{"compound": "phosphorus(V) sulfide", "space_group": "C2, no. 5", "method": "r2SCAN+rVV10", "shear modulus [GPa]": 14, "Young's modulus [GPa]": 33}
{"compound": "Co2InAlO6", "space_group": "P2_1/c, no. 14", "method": "r2SCAN+U", "formation energy [eV/atom]": -1.9}
{"compound": "MgZnTe2(110) surface", "space_group": "I-42d, no. 122", "method": "DFT-r2SCAN", "ionization potential [eV]": 5.8}
{"compound": "Al4GeC2", "space_group": "P-3m1, no. 164", "method": "DFT-r2SCAN", "formation energy [eV/atom]": -0.1}
{"compound": "titanium nickelide", "space_group": "Cc, no. 9", "method": "DFT-r2SCAN", "formation energy [eV/atom]": -0.4, "lab value": "TiNi (phase not stated): formation enthalpy -66.53 kJ/mol (298 K)"}
{"compound": "B20 cobalt monosilicide", "space_group": "P2_13, no. 198", "method": "DFT-PBEsol", "magnetic moment [μB/atom]": 0.0}
{"compound": "SrNb2O5", "space_group": "Cmmm, no. 65", "method": "r2SCAN+rVV10", "magnetic moment [μB/atom]": 0.0}
{"compound": "CrF3", "space_group": "Pnma", "method": "r2SCAN+U", "magnetic moment [μB/atom]": 0.0}
{"compound": "aluminum orthoarsenate", "space_group": "P3_121, no. 152", "method": "DFT-r2SCAN", "magnetic moment [μB/atom]": 0.0}
{"compound": "Cu2ZrO4", "space_group": "P-1, no. 2", "method": "DFT-r2SCAN", "computed least direct gap [eV]": 1.24}
{"compound": "Zn2OTe", "space_group": "P2_1, no. 4", "method": "r2SCAN+rVV10", "computed band gap [eV]": 1.0}
{"compound": "AuGaTiS4", "space_group": "Imma, no. 74", "method": "r2SCAN+rVV10", "volume [Å³/atom]": 20}
{"compound": "Na2AgSiO4", "space_group": "P4/nmm, no. 129", "method": "DFT-r2SCAN", "shear modulus [GPa]": 36, "Young's modulus [GPa]": 93}
{"compound": "Rb2SrMn4P4", "space_group": "Amm2, no. 38", "method": "DFT-HSE06", "computed band gap [eV]": 1.1}
{"compound": "SrNbWO6", "space_group": "P2_12_12_1, no. 19", "method": "DFT-r2SCAN", "formation energy [eV/atom]": -2.8}
{"compound": "SiSe3", "space_group": "Cmce, no. 64", "method": "r2SCAN+rVV10", "computed band gap [eV]": 1.9}
{"compound": "BiRhRuO6", "space_group": "P2_1/c, no. 14", "method": "r2SCAN+rVV10", "remark": "the magnetic order is undecided", "largest atomic moment [μB]": 1.29, "magnetisation [T]": 0.06, "size of the spin polarisation at Fermi level [%]": 17, "lead of parallel spins over the best other order [meV per magnetic atom]": -111}
{"compound": "Ca2ScOsO6", "space_group": "P21/c", "method": "DFT-r2SCAN", "formation energy [eV/atom]": -2.8}
{"compound": "Ca4HfAs4", "space_group": "Pnma, no. 62", "method": "DFT-r2SCAN", "volume [Å³/atom]": 27}
{"compound": "wurtzite beryllium monoxide", "method": "r2SCAN+rVV10", "bulk modulus [GPa]": 228, "lab value": "bulk modulus 220.1 GPa (adiabatic)"}
{"compound": "CmTeI", "space_group": "Pmmn, no. 59", "method": "r2SCAN+rVV10", "formation energy [eV/atom]": -1.5}
{"compound": "In2Ge2Te5", "space_group": "P1, no. 1", "method": "r2SCAN+rVV10", "formation energy [eV/atom]": -0.2}
{"compound": "TiPd2Zn", "space_group": "Fm-3m, no. 225", "method": "DFT-PBEsol", "volume [Å³/atom]": 14}
{"compound": "TlGaO3", "space_group": "P6_3/mmc, no. 194", "method": "r2SCANh", "computed least direct gap [eV]": 1.83, "density [g/cm³]": 8.83, "energy above competing phases [meV/atom]": 29}